With HSE06, we obtain for Na2Nb2O5Cl2 (space group I4/mmm) a calculated bandgap energy of 2.88 eV.

With r²SCAN+U, we obtain for BaV3(BO3)4 (space group P1) a calculated bandgap energy of 0.28 eV.

With HSE06, we obtain for ordered Ba0.5Ca0.5TiN2 (space group P4mm) a calculated bandgap energy of 1.80 eV.

Calculations on Rb2Ga2Te3 (space group C2/m) with r²SCAN+rVV10 yield a calculated bandgap energy of 1.38 eV.